compound & space group & system & method & remark & result \\
\hline
YAM & P2_1/c & - & the study of doping limits (r²SCAN, against HSE06's band edges) & - & upper limit of the Fermi level under n-type doping, measured down from the CBM 0.64 eV; EF − EV at the p-type doping limit 1.39 eV \\
orthorhombic BiSbSe3 & Pnma & Bi_{Sb} center & the study of a defect in HSE06 (with r²SCAN+rVV10's lattice and size correction) & - & HSE06 trap depth of the deepest defect level, relative to the nearest band edge 0.13 eV \\
In3GaO6 & Ia-3 & Ga_{i} center & a hydrogen-like model (on r²SCAN's band mass) & a hydrogen-like estimate & donor ionisation energy (EC − ED) 0.02 eV; energy separation between the deepest defect level and the nearest band edge 0.21 eV \\
Mg5CdS6 & P31m & (21-30) surface & r²SCAN+rVV10 & - & surface energy per unit area 0.7 J/m² \\